First-principles data

- WMoTe4, 2D sheet: HSE03 IP 5.02 eV
- BaPbSn2O6 (Amm2, No. 38), biaxially strained by +0.5% in the (001) plane: DFT-r2SCAN electron band mass 0.25 m0
- TaVC2 (P63mc): PET-MAD-S 1.6 (machine-learned potential) (remark: doubtful: the cell is unstable against strain in DFT) Hill shear modulus 49.41 GPa, VRH-averaged elastic modulus E 137.6 GPa, C11 307.1 GPa, C12 284.9 GPa, C13 92.49 GPa, C33 382.9 GPa
- Si2CGe (P3m1, No. 156), +3% biaxial strain parallel to (0001), zero out-of-plane strain: DFT-PBEsol average DOS within approximately ±0.2 eV of the Fermi level 0.129 states/eV per atom, average in-plane normal stress (+ tensile, − compressive) 6.546 GPa
- B2 CoAl (Pm-3m): WC (remark: doubtful: it includes the strain energy of another functional's geometry) heat of formation -0.60 eV atom⁻¹ [observed: formation enthalpy = -0.5726 eV/atom (cubic, 298 K)]
- WMoO6 (P4cc, No. 103), biaxially strained by -0.5% in the (100) plane: CHGNet 0.3.0 (machine-learned potential) lowest ω_opt(Γ) (< 0 if imaginary) -118.8 cm-1
- BaCaRu2O6 (I-42m, No. 121), in the SrCaRu2O6 lattice: SCAN average DOS within approximately ±0.2 eV of the Fermi level 1.020 states/eV per atom, highest spin moment of any atom 0.000 Bohr magnetons
- SrAl2TiO6 (P4/mmm): HSE03 calculated minimum vertical band gap 1.500 eV
- Ti3SiO8 (C2, No. 5): DFT-PBEsol calculated minimum vertical band gap 3.496 eV
- Y2TaNbO8 (C2, No. 5), +1.5% [001] uniaxial strain: DFT-PBEsol lowest ω_opt(Γ) (< 0 if imaginary) 120.2 cm-1
- LiPbP (P42/mmc, No. 131): PET-MAD-S 1.6 (machine-learned potential) Hill shear modulus 6.35 GPa, VRH-averaged elastic modulus E 18.06 GPa, C11 70.21 GPa, C12 22.54 GPa, C13 27.50 GPa, C33 51.70 GPa
- TiNbRu2 (P4/mmm): DFT (LDA) average DOS within approximately ±0.2 eV of the Fermi level 0.767 states/eV per atom, average Fermi velocity 3.497 10⁵ m/s
- WMoS4 (Pm, No. 6): DFT-r2SCAN (remark: doubtful: it includes the strain energy of another functional's geometry) heat of formation -0.76 eV atom⁻¹
- Ca3Cu2O4Cl2 (I4/mmm), +2.4% uniaxial strain along [001], other dimensions held: DFT (LDA) average DOS within approximately ±0.4 eV of the Fermi level 0.141 states/eV per atom
- Sr2HfTiO6 (Pmm2, No. 25), biaxially strained by -1.2% in the (001) plane: DFT-PBEsol a-axis length 3.963 angstrom, lattice parameter b 7.837 angstrom, lattice parameter c 4.104 angstrom, D_calc 6.482 g/cm3, average nearest-neighbour interatomic distance 2.074 angstrom, minimum distance from Ti to its nearest neighbors 1.830 angstrom
- HfTiS2Se2, 2D sheet, +1.5% uniaxial strain along the shortest lattice vector, other dimensions fixed: DFT-HSE06 calculated minimum vertical band gap 0.976 eV
- Sn3Si5C4Ge4 (P3m1, No. 156), pressurized to 10 GPa: DFT-PBEsol average volume per atom 16.1 Å³/atom
- Ge5Si3 (P3m1, No. 156), -2.4% [0001] uniaxial strain: DFT-PBEsol lowest ω_opt(Γ) (< 0 if imaginary) 47.72 cm-1
- Ge6SiC5 (Cm, No. 8): DFT (LDA) average DOS within approximately ±0.4 eV of the Fermi level 0.207 states/eV per atom
- MgZnO2 (Cm), +1.5% biaxial strain in the (001) plane: DFT-PBEsol maximum distance from O to its first-shell neighbors 2.004 angstrom, ε_⊥ (normal to the (001) plane) -1.663 %
- InN (P63/mmc): DFT-r2SCAN Hill shear modulus 47.77 GPa, VRH-averaged elastic modulus E 131.2 GPa, total energy per atom referenced to the wurtzite (B4) structure 354.9 meV/atom, VRH Poisson's ratio 0.373
- Ba8NBi4F (C2/m), -0.5% uniaxial strain along [001]: DFT (LDA) average volume per atom 35.9 Å³/atom
- Cs2TlBiF6 (Fm-3m, No. 225): GW (G0W0 from PBE) calculated minimum vertical band gap 4.103 eV
- Ti2Ta2NbVC6 (Amm2, No. 38): DFT-PBEsol calculated band gap E_g 0.00 eV